We ran HSE06 (relaxed in HSE06) on interstitial F in a-InGaZnO4 at a reduced density of 5.24 g/cm³ (fluoride site at q = -1, F–In bond lengths 2.20, 2.30 and 2.60 Å, EF at the CBM, referenced to ½F2) (remark: a learned potential made the glass; not checked against measurements; one site in one model) and found that its E_form, charge state -1 is -3.30 eV.
When the reaction Al(CH3CH(CH2)CH3)2(CH2CHCH2)* → Al(CH3CH(CH2)CH3)2* + CH2CHCH2* on Al/Co-terminated CoAl(110) is calculated with harmonic transition-state theory on RPBE//rev-vdW-DF2 (remark: a bond is so stretched that an adsorbate may be little more than its pieces; the program warned about an electronic state; no saddle, as the path falls straight to the products), the log10 of the forward rate constant in s⁻¹ at 200 °C is 13.0, the log10 of the forward rate constant in s⁻¹ at 300 °C is 13.1 and the log10 of the forward rate constant in s⁻¹ at 400 °C is 13.1.
We ran RPBE on rescaled r2SCAN geometries on the oxygen interstitial in intermetallic RhAl (Pm-3m, cubic) (in equilibrium with H2O and H2 at 1 bar each, compound phases excluded) (remark: not checked against measurements) and found that its base-10 logarithm of the solid solubility of oxygen at 100 °C in atoms per matrix atom is -38.5, its base-10 logarithm of the solid solubility of oxygen at 400 °C in atoms per matrix atom is -22.1 and its base-10 logarithm of the solid solubility of oxygen at 800 °C in atoms per matrix atom is -14.3.
When Ba on Al's site in zinc-blende AlAs (F-43m) is calculated with DD-RSH-CAM (remark: this method missed its lab check on levels), the 0–0 transition energy for hole capture starting from charge state -1 is 1.27 eV, the relaxation energy for hole capture in charge state -1 is 0.27 eV, the average phonon energy ⟨ħω⟩ for hole trapping at a defect of charge -1 is 27 meV, the lower bound on the Huang–Rhys factor S for hole capture in charge state -1 is 10.0, the classical energy barrier for hole capture by multiphonon emission at charge -1 is 0.92 eV and the luminescence band maximum for radiative capture of a hole by the defect with charge -1 is 1.00 eV.
We ran HSE06 + transition-state theory with a kT/h prefactor on a regular O atom near the interface of amorphous HfO2 on amorphous InGaZnO4 (1.8 Å into the amorphous HfO2 from interface 1, total charge +1, reaction: O-H → H on another O, sought towards the channel's middle) (remark: one path at one site in one model; not checked against measurements) and found that its log10 of the ZPE-corrected reverse rate constant in s⁻¹ at 125 °C is 8.1 and its log10 of the ZPE-corrected reverse rate constant in s⁻¹ at 400 °C is 10.3.
We ran HISS on an O vacancy with 2 N in place of 2 O beside it near the interface of amorphous SiO2 on amorphous InGaZnO4 (model 2) (3.2 Å into the amorphous InGaZnO4 from interface 1) (remark: one site in one model; a metastable level in HSE06; a nearby site is lower; a lower state of another sort isn't counted; includes a wider rearrangement of the stack; the same calculation in HSE06 missed its lab check) and found that its (+1/0) charge transition level above the VBM of amorphous InGaZnO4 is 2.14 eV.
When an O atom (neighbours Ga at 1.84 Å (which has 5 O), Ga at 1.86 Å (4 O), Ga at 1.97 Å (6 O)) in am-Ga2O3 (quenched sample no. 3, free of defects, convolved with a 1 eV broadening function, energies calibrated on the observed peak of ZnO) is calculated with r2SCAN with half a core hole (remark: such values missed their lab check; a learned potential made the glass), the O K-edge absorption onset at a cross section of 0.25 Mb is 532.73 eV, the center of mass of the O K-edge XAS spectrum between 528 and 548 eV is 539.50 eV, the location of the 1st of 2 maxima in the O K-edge absorption cross-section is 535.2 eV and the energy of the 2nd of 2 maxima in the oxygen K-edge X-ray absorption spectrum is 540.4 eV.
We ran PBE0-D3(BJ)//ωB97X-D3(BJ) on the gas-phase dissociative ionization e⁻ + PMe2(OtBu) → PMe(OtBu) + CH3⁺ + 2 e⁻ (remark: not checked against measurements) and found that its minimum energy thermochemically required for the reaction at 0 K is 12.94 eV.
When gaseous FeCp(CO) (name: carbonyl(cyclopentadienyl)iron) is calculated with ωB97M-V//ωB97X-D3(BJ) (remark: a ground state's spin is unsure), the adiabatic ionisation energy is 6.94 eV.
When a Br atom (bonded to Ti; one of 4 alike) of gaseous titanium tetrabromide (TiBr4) (isolated-molecule calculation) is calculated with RPBE ΔSCF on r2SCAN+rVV10 geometries, the Br 3d5/2 BE (vs. E_vac, one-point calibration to experiment) is 75.95 eV and the EB(Br 3d5/2) − EB(Br 3d5/2, Br bonded to H in HBr gas) is -1.41 eV.
We ran ωB97M-V/SMD//B3LYP-D4 with 12 explicit outer waters on the binding of HO2⁻ to [Zn(HO2)2(H2O)3] in water to give [Zn(HO2)3(H2O)2]⁻ and H2O (ligand, in any protonation state: peroxide) (remark: this method missed its lab check; the method's mean absolute error on like measurements is 1.8 log units) and found that its log K for binding at 25 °C is -1.0 and its ΔrG⦵(25 °C) is 5.6 kJ mol⁻¹.
When the decomposition of adsorbed AlH to Al and H adatoms over aluminum-terminated RuAl(100) is calculated with harmonic transition-state theory on optB88-vdW//rev-vdW-DF2 (remark: the same calculation in rev-vdW-DF2 missed its lab check on barriers), the log10 of the forward rate constant in s⁻¹ at 200 °C is 6.2, the log10 of the forward rate constant in s⁻¹ at 300 °C is 7.3, the log10 of the forward rate constant in s⁻¹ at 400 °C is 8.1 and the log10 of the reverse reaction rate per site in s⁻¹ at unit coverages and 300 °C is 9.9.
We ran transition-state theory on RPBE//r2SCAN+rVV10 on the reaction O-SiH3* + NH2 → O-SiH2* + NH3 (hydrogen abstraction by a radical; following O-H* + SiH3(NiPr2) → O-SiH3* + HNiPr2; the grafted Si is bonded to one O of the surface) on low-cristobalite SiO2(101) carrying 4.9 single (Q³) SiOH groups per 100 Å² (cell area 1.63 nm²) (remark: not checked against measurements; depends by tenths of an eV on whether the radical is hydrogen-bonded; depends on whether the radical takes a hydrogen bond) and found that its log10 reaction rate (s⁻¹ per free site, from the gas, 1 Torr, 100 °C) is 2.3, its log10 reaction rate (s⁻¹ per free site, from the gas, 1 Torr, 200 °C) is 2.2, its log10 reaction rate (s⁻¹ per free site, from the gas, 1 Torr, 300 °C) is 2.2, its log10 reaction rate (s⁻¹ per free site, from the gas, 1 Torr, 400 °C) is 2.2, its log10 of the first-order rate constant in s⁻¹ for barrier crossing from the adsorbed state at 100 °C is 9.9 and its log10 of the first-order rate constant in s⁻¹ for barrier crossing from the adsorbed state at 200 °C is 10.2.
We ran r2SCAN+rVV10 on a B atom (in BF2; bonded to 2 F, and to Si of the surface) of reacted BF3 (split into BF2 (on Si) and F (on Si)) on clean Si(100)-p(2×2) with buckled dimers (surface concentration Γ = 0.85 nm⁻²) (remark: other products may be lower) and found that its r(B-F) is 1.32 Å, its B–Si bond length to the surface is 2.03 Å and its height h above the top non-H atom of the adsorbate-free slab is 1.6 Å.
When the gas-phase addition MoO2Br2 + BCl3 → MoO(BCl2O)Br2Cl is calculated with CCSD(T)//ωB97X-D3(BJ) (remark: not checked against measurements; its basis overbinds saddles with such heavy atoms, so the barrier is probably too low), the enthalpy barrier at 298 K with respect to the free reactants on the singlet potential energy surface is 11.9 kJ mol⁻¹.
We ran r2SCAN on r2SCAN+rVV10 geometries on the reaction Sr-O + H2O → Sr-OH + H-O of one molecule with one Sr-O bond in SrTiO3 in non-crystalline form (min. found across such bonds) (remark: the same calculation in r2SCAN+rVV10 missed its lab check on reaction energies; a learned potential made the glass; the search is unsure in glasses with a metal; the attacked bond doesn't fully break) and found that its energy of reaction from the separated gas molecule and glass, negative when energetically favored is -0.95 eV.
We ran optB88-vdW on CH2 adsorbed on bare C54-TiSi2(001) (coverage 0.64 per nm², intact) (remark: the thin slab distorts; the surface is metastable, as it has a lower form) and found that its shortest C-Si bond length between adsorbate and surface is 1.95 Å.
We ran harmonic transition-state theory on RPBE//rev-vdW-DF2 on the step in which adsorbed CHCC and adsorbed O react to give adsorbed CCC and adsorbed OH on Mo(111) and found that its log10 k_fwd (s⁻¹ per site, unit coverages) at 200 °C is 0.2, its log10 k_fwd (s⁻¹ per site, unit coverages) at 300 °C is 2.5, its log10 k_fwd (s⁻¹ per site, unit coverages) at 400 °C is 4.1 and its log10 of the reverse reaction rate per site in s⁻¹ at unit coverages and 300 °C is 11.1.
When an In atom (bonded to 5 O; 3.80 Å from the defect) at interstitial H (charge +1; as a hydroxyl; nearest metals In at 2.7 Å, In at 2.7 Å, In at 2.8 Å, In at 3.1 Å and In at 3.3 Å) in am-In2O3 is calculated with r²SCAN (remark: not checked against measurements; a learned potential made the glass; includes a lasting rearrangement of the glass; without the cell's charged background, about 0.2 eV higher per unit of positive charge; with the core hole its sign may differ), the In 1s binding energy shift in the initial-state approximation, relative to the In mean in the pristine film is -0.36 eV and the initial-state ΔBE(In 1s) vs. the same atom without the defect is 0.16 eV.
We ran ωB97M-V//ωB97X-D3(BJ) on the gas-phase dissociation NiMe2⁺ → NiMe⁺ + CH3 (remark: not checked against measurements) and found that its D(0 K) is 2.20 eV.
When a Ga atom (bonded to 5 O; 3.84 Å from the defect) at an O vacancy holding one H (charge -1; as H on metal; the missing O was bonded to 1 In, 1 Ga and 2 Zn; nearest metals Zn at 1.4 Å, Ga at 1.6 Å, Zn at 2.3 Å, In at 2.4 Å and Ga at 3.4 Å) in amorphous oxide with a metal composition of In:Ga:Zn = 1:3:2 is calculated with LAK on r2SCAN geometries (remark: such values missed their lab check; a learned potential made the glass; it may ionize in a larger cell; metals trap two of the electrons, and in HSE06 such forms are almost never as stable as charge +1), the quadrupole interaction constant C_Q of the ⁷¹Ga nucleus is 14.4 MHz.
When the initial uptake of bis(ethylcyclopentadienyl)ruthenium after the inhibitor hexamethyldisilazane (100 Pa; a layer with a one-molecule gap in each cell wherever it stays, which leaves SiOCH with none) on bare Ru(0001) vs. methylated a-SiO2 as a SiOCH model (2.8 nm⁻² Si-CH3, 1.4 nm⁻² OH) (precursor pressure of 10 Pa) is calculated with transition-state theory on r2SCAN+rVV10 (no better than guessing on published processes) (remark: this method missed its lab check on sticking probabilities; first steps on ideal surfaces, not a film's selectivity; one patch of a glass that a learned potential made; the slab may have a lower form; this approach missed its lab check on selectivity; uptake on Ru(0001) may be too high; uptake on SiOCH may be too high), the base-10 logarithm of the uptake rate on Ru(0001) relative to SiOCH at 250 °C is 18.6 and the base-10 logarithm of the uptake rate on Ru(0001) relative to SiOCH at 350 °C is 15.6.
We ran RPBE-D3//r2SCAN+rVV10 on tBuOH adsorbed on amorphous Al2O3 with 7.2 OH per nm² (molecular adsorption, coverage 0.90 nm⁻²) (remark: not checked against measurements; one small patch, and a learned potential made the glass; the surface is metastable, as it has a lower form) and found that its E_slab+ads − E_slab − E_ads,free is -1.01 eV.
When La-substituted wurtzite Al0.67Sc0.33N (8.33% cation-site substitution) ((0001) film, εxx = εyy = +2%, single SQS cell (Al28Sc16La4N48)) is calculated with r2SCAN+rVV10, the (Z*11 + Z*22)/2 of N, mean, with axis 3 along c is -2.89 e and the mean Born dynamical charge of N along [0001] or [001] (c axis) is -3.06 e.